Formula  Space group  System  Method  Remark  Result  observed
TeSe2  R-3m, no. 166  (01-18) facet, Se termination above Te  r2SCAN+rVV10  -  mean in-plane tensile surface stress 0.2 N/m  -
bixbyite In2O3  -  Pt diffusing interstitially, charge state +2  RPA+ on HSE06's orbitals  r2SCAN's barrier changed by +0.32 eV from the smaller supercell to the larger, so it may not be converged in the cell's size; r2SCAN's value in the smaller cell, where this and the later corrections are taken, differs from the larger cell's by 0.32 eV; In earlier runs, with structures that HSE06 relaxed itself, its barrier was 1.31 eV, so r2SCAN's may not suit this or the later methods; this method missed its lab check  migration energy for three-dimensional diffusion 1.33 eV  -
Sr2AlGeP  P21/m  N on Ge's site, in the growth that favours it most  r2SCAN+rVV10 with HSE06 band edges  -  formation energy at the VBM for charge state +1 2.84 eV; formation energy at the VBM for charge state 0 3.31 eV; formation energy at the VBM for charge state -1 3.87 eV  -
wurtzite ZnSe  P63mc  (10-10) surface, ending in ZnSe over ZnSe, from the bulk band edges  r2SCAN meta-GGA  -  ionization potential 5.94 eV  ZnSe (F-43m): ionisation energy = 6.7 eV (sum of band gap and electron affinity)